According to r2SCAN meta-GGA, PtAg2Au6 [#12] has a mean interband ε″ (800–2500 nm) of 20.